Simulation summary

Calculations on WMo3S8 [P-6m2] (+1.5% strain along [11-20], no Poisson relaxation) with GFN1-xTB (tight binding) (remark: doubtful: it relaxed to a cell whose proportions differ from the given one's by over 8%) yield a CBM effective mass of 0.85 mₑ.
Calculations on HfTi3O8 [Cm] ((001) biaxial strain, ε = +2.4%) with GFN1-xTB (tight binding) yield a CBM effective mass of 2.48 mₑ.
Calculations on SrFe2HfO6 [R3] (+1% biaxial strain in the (0001) plane) with PBE (remark: doubtful) yield a CBM effective mass of 4.74 mₑ.
With r2SCAN, we obtain for SnGeSi2O8 [P3] (at 2 GPa) a CBM effective mass of 0.57 mₑ.
With PBE, we obtain for LiBiI4 [Imma] (+1% biaxial strain in the (001) plane) a CBM effective mass of 0.41 mₑ.
Calculations on Ag2VNbO6 [Fm-3m] with r2SCAN yield a CBM effective mass of 0.36 mₑ.
Calculations on AlSiGeTaO8 [I-4m2] ((001) biaxial strain, ε = +1%) with GLLB-SC yield a CBM effective mass of 1.28 mₑ.
With AM05, we obtain for SrMg2N2 [P4mm] a CBM effective mass of 0.21 mₑ.
With LDA, we obtain for Ge3Si3N8 [Pm] ((100) biaxial strain, ε = -1.5%) (remark: doubtful) a CBM effective mass of 0.49 mₑ.
With PBE, we obtain for MoSSe [P-6m2] (under uniaxial strain of -1.5% in the [11-20] direction) (remark: doubtful) a CBM effective mass of 0.54 mₑ.
With r2SCAN+rVV10, we obtain for Cs2TeCl3Br3 [R3m] (remark: doubtful) a CBM effective mass of 0.51 mₑ.
With PBEsol+D3, we obtain for InGaAl2N4 [P3m1] (under uniaxial strain of +1% in the [1-100] direction) a CBM effective mass of 0.20 mₑ.
Calculations on InGaO3 [Cm] (under uniaxial strain of -1.2% in the [010] direction) with r2SCAN yield a CBM effective mass of 0.21 mₑ.
With PBE, we obtain for Na6O2ClI [P4/mmm] a CBM effective mass of 0.31 mₑ.
Calculations on Ba2ZrSnO6 [P4/mmm] (under uniaxial strain of -3% in the [001] direction) with PBE yield a CBM effective mass of 0.33 mₑ.
With r2SCAN, we obtain for ScAlIn2O6 [R3] ((10-10) biaxial strain, ε = +1.2%) a CBM effective mass of 0.34 mₑ.
With PBE, we obtain for SnSi3O8 [Fmm2] a CBM effective mass of 0.83 mₑ.
Calculations on In2Ga2AlP5 [Cm] (+2% biaxial strain in the (010) plane) with PBEsol yield a CBM effective mass of 0.09 mₑ.
With PBEsol, we obtain for Pb3ZrSn2O9 [Cmmm] (on the lattice of Pb3ZrTi2O9) (remark: doubtful) a CBM effective mass of 0.28 mₑ.
With PBEsol, we obtain for Hf3ZrO8 [Pmm2] (+1% uniaxial strain along [001]) a CBM effective mass of 0.96 mₑ.
Calculations on Sc3AlIn2N6 [P31m] with PBEsol yield a CBM effective mass of 0.24 mₑ.
With PBEsol, we obtain for Ga2AlSb3 [Imm2] a CBM effective mass of 0.03 mₑ.
Calculations on In2Ga3P5 [C2] with PBEsol yield a CBM effective mass of 0.09 mₑ.
With PBE, we obtain for Zn2ZrTiO6 [C2/m] ((001) biaxial strain, ε = -2%) a CBM effective mass of 1.22 mₑ.
Calculations on GaB3N2P2 [Pmm2] with LDA yield a CBM effective mass of 0.46 mₑ.
Calculations on α-quartz germanium dioxide with r2SCAN yield a CBM effective mass of 0.41 mₑ.
Calculations on an ultrathin sheet of Sb2Se2Te (in-plane uniaxial ε = +2.25%, ⊥ shortest lattice translation, other dimensions kept constant) with r2SCAN yield a CBM effective mass of 0.12 mₑ.
With PBE, we obtain for TaVO5 [P21/m] (remark: doubtful) a CBM effective mass of 3.00 mₑ.
Calculations on Hf2ZrGeO8 [Cm] with r2SCAN (remark: doubtful) yield a CBM effective mass of 0.99 mₑ.
With LDA, we obtain for Ge4SSe3 [Pm] a CBM effective mass of 0.24 mₑ.
Calculations on barium aluminum tantalate (Ba2AlTaO6) [P4/mmm] with PBEsol (remark: doubtful) yield a CBM effective mass of 0.41 mₑ.
Calculations on rocksalt rubidium bromide [Fm-3m] with RPBE yield a CBM effective mass of 0.42 mₑ.